When Ba$_{2}$Ag$_{2}$S$_{2}$Se (space group C2/m) (under biaxial strain of -1.5% in the (001) plane) is calculated with DFT (LDA), the theoretical minimum vertical band gap is 0.952 eV.
We ran MACE-MPA-0 (machine-learned potential) on Sc3Os3Ge2Si (space group P-62m) and found that its single-crystal elastic constant C44 is 109.2 GPa, its Poisson's ratio from the Hill-averaged bulk and shear moduli is 0.284, its polycrystalline P-wave velocity is 5.354 km/s, its transverse elastic wave velocity in the polycrystal is 2.941 km/s and its Debye temperature from elastic constants is 387.3 K.
When ordered CdS$_{0.25}$Se$_{0.75}$ (space group Pmn2$_{1}$) is calculated with optPBE-vdW, the V/N is 29.2 Å3/atom.
We ran DFT-PBEsol on YSc$_{2}$Ni$_{3}$ (space group P4/mmm) and found that its resistivity–mean free path product in the basal plane is 7.887 10⁻¹⁶ Ω m², its ρλ product along [001] is 8.548 10⁻¹⁶ Ω m², its Poisson's ratio from the Hill-averaged bulk and shear moduli is 0.324, its polycrystalline P-wave velocity is 5.264 km/s, its transverse elastic wave velocity in the polycrystal is 2.684 km/s and its Debye temperature from elastic constants is 353.3 K.
When SrCu$_{2}$Se$_{2}$ (space group I4/mmm) is calculated with DFT-HSE06, the V/N is 20.4 Å3/atom.
When TiRuFeGe (space group F-43m) is calculated with DFT-r2SCAN, the lattice parameter a is 5.907 angstrom, the crystal density is 8.940 g/cm³, the average nearest-neighbour interatomic distance is 2.558 angstrom and the avg. distance from Ti to its 8 NNs is 2.558 angstrom.
We ran PBEsol+D3(BJ) on calcium thioaluminate (CaAl$_{2}$S$_{4}$) (space group R-3m) (shear strain of +4.5% between the [1-100] and [0001] directions) and found that its lowest ω$_{opt}$(Γ) (< 0 if imaginary) is 38.67 cm-1.
When CrNi2 (space group Immm) (on the lattice of MoNi2) is calculated with DFT (LDA), the density of states within about 0.2 eV of the Fermi energy is 1.030 states/eV per atom and the ⟨v$_{F}$⟩ is 2.587 10⁵ m/s.
When In$_{2}$SnS (space group I-42d) is calculated with PET-OMAD-S (machine-learned potential), the V/N is 30.5 Å3/atom.
When SrNiAuGa (space group R3m) is calculated with BEEF-vdW, the density of states within about 0.2 eV of the Fermi energy is 0.529 states/eV per atom and the ⟨v$_{F}$⟩ is 6.062 10⁵ m/s.
When ordered Ba$_{0.75}$Ca$_{0.25}$Si$_{2}$ (space group R32) is calculated with HISS, the hole eff. mass (directional harmonic avg.) is 0.261 mₑ, the isotropic shear modulus μ (Hill approximation) is 41.34 GPa, the Hill-averaged Young's modulus is 101.8 GPa, the highest zone-center phonon frequency of the computed cell is 419.7 cm-1, the E$_{mix}$ (ref. BaSi$_{2}$ and CaSi$_{2}$, both P4332) is 2.734 meV atom⁻¹ and the Poisson's ratio from the Hill-averaged bulk and shear moduli is 0.231.
When BaTiAs$_{2}$ (space group P6$_{3}$/mmc) (lattice fixed to that of BaHfAs$_{2}$) is calculated with PBEsol+DMFT, the highest long-lived on-site d-electron moment in the paramagnetic (PM) phase is 0.081 μB, the maximum instantaneous local moment of a d shell is 1.483 μB and the quasiparticle mass enhancement factor m*/m$_{b}$ is 1.103.
When MgHg$_{2}$SSe$_{2}$ (space group Cmc2$_{1}$) is calculated with DFT-r2SCAN, the average electron effective mass is 0.10 mₑ.
When ordered BeMgSe$_{0.5}$Te$_{1.5}$ (space group P-4m2) (lattice fixed to that of Be$_{2}$Mg$_{2}$STe$_{3}$) is calculated with DFT-HSE06, the theoretical minimum vertical band gap is 2.710 eV.
When Al2HfN2 (space group R-3m) is calculated with r²SCAN+D3(BJ) (remark: without LO-TO splitting), the highest optical phonon frequency at Γ is 524 cm-1.
When B11 TiAg is calculated with DFT-r2SCAN (remark: doubtful), the density of states within about 0.2 eV of the Fermi energy is 0.497 states/eV per atom and the ⟨v$_{F}$⟩ is 2.739 10⁵ m/s.
We ran HSE03+SOC on Sn$_{2}$TiTe$_{6}$ (space group C2/m) and found that its theoretical electronic band gap is 0.00 eV.
We ran r²SCAN+SOC on Ga2AlNSb2 (space group Imm2) and found that its formation energy per atom is -0.20 eV/atom.
We ran rev-vdW-DF2 on Y$_{2}$RuNiZn (space group Imm2) and found that its density of states within about 0.2 eV of the Fermi energy is 0.666 states/eV per atom.
When ordered Sc$_{0.5}$In$_{0.5}$N (space group P-4m2) (+0.75% strain applied along the [001] axis) is calculated with sX-LDA, the theoretical electronic band gap is 1.85 eV.
We ran PBEsol+DMFT on MnNiCu$_{2}$ (space group I4/mmm) (lattice fixed to that of MnPtCu$_{2}$) and found that its highest long-lived on-site d-electron moment in the paramagnetic (PM) phase is 3.757 μB and its maximum instantaneous local moment of a d shell is 3.862 μB.
We ran MACE-MPA-0 (machine-learned potential) on HfZr$_{2}$Ru$_{3}$ (space group P4/mmm) and found that its formation energy per atom is -0.70 eV/atom.
We ran DFT-HSE06 on Ca$_{3}$SnS$_{4}$ (space group Pmmm) (lattice fixed to that of Ca$_{3}$GeS$_{4}$) and found that its average nearest-neighbour interatomic distance is 2.814 angstrom and its Sn-site bond length averaged over the 6 nearest neighbours is 2.842 angstrom.
When CaSc$_{2}$Ir$_{3}$ (space group P4/mmm) is calculated with PET-OMat-S (machine-learned potential), the single-crystal elastic constant C44 is 59.80 GPa, the Poisson's ratio from the Hill-averaged bulk and shear moduli is 0.314, the polycrystalline P-wave velocity is 4.194 km/s, the transverse elastic wave velocity in the polycrystal is 2.184 km/s and the Debye temperature from elastic constants is 278.3 K.